Computed values

a learned potential, on a structure that the potential relaxed and DFT didn't predicts that Lu7Y2Pd4Cu3 (P4mm) has a volume by a learned potential, on a structure that it relaxed and DFT didn't of 21.07 Å³ per atom, a formation energy by a learned potential, on a structure that it relaxed and DFT didn't of -0.572 eV per atom and an energy above rivals by a learned potential, on a structure that it relaxed and DFT didn't of 17 meV per atom.